ordered Ba$_{0.5}$Sr$_{0.5}$O$_{2}$ in Pmmn, (2+2) SL; GGA-PBE (remark: doubtful); m$_{h}$* (harmonic average over directions): 3.007 m_e
ordered Ge$_{0.5}$Sn$_{0.5}$O$_{2}$ in P2$_{1}$/m; GGA-PBEsol (remark: doubtful); m$_{h}$* (harmonic average over directions): 2.145 m_e
Ge4S2TeSe in Pm, 2 + 2 superlattice; LDA (remark: doubtful); m$_{h}$* (harmonic average over directions): 0.079 m_e
B1 calcium monoselenide; PBE+rVV10L; m$_{h}$* (harmonic average over directions): 0.392 m_e
ordered Ga$_{0.5}$Al$_{0.5}$Sb in Cm; GGA-PBE; m$_{h}$* (harmonic average over directions): 0.114 m_e
ordered Sn$_{0.5}$Si$_{0.25}$Ge$_{0.25}$C in P3m1, (3+3) SL; GGA-PBEsol; m$_{h}$* (harmonic average over directions): 0.427 m_e
niobium(III) nitride in I4$_{1}$md; LDA (remark: doubtful: the gap is so narrow that the bands may be inverted); m$_{h}$* (harmonic average over directions): 0.855 m_e
CuAu-ordered Ga$_{0.5}$Al$_{0.5}$As in P$\bar{4}$m2; GLLB-SC; m$_{h}$* (harmonic average over directions): 0.201 m_e